DFT results

Ca₃Au₈Sn₃ (space group P1̄)
functional: LDA
DOS near E_F (about ±0.4 eV): 0.379 states/eV per atom

L10 VRh, Co dopant on a Rh site (Co_{Rh}), 1 in every 16 substituted
functional: PBEsol
DOS near E_F (about ±0.4 eV): 1.082 states/eV per atom